| Formula | System | Method | Remark | Energy relative to AbC AbbA stacking [meV per unit cell] | Interlayer spacing between the facing atomic planes [Å] | Electrostatic potential step (vacuum above minus below) [mV] |
|---|---|---|---|---|---|---|
| bilayer of GaSe-type Ga2SSe (S-Ga-Ga-Se from the bottom) on ZrS2 with its upper layer shifted 1/6 of the cell's long diagonal from AbC CaaC stacking | sites lettered from the bottom, anions in capitals, strained to a common lattice, AbC AbbA is at 1/3 | r²SCAN+rVV10 | not checked against measurements | 46.86 | 3.420 | 315.0 |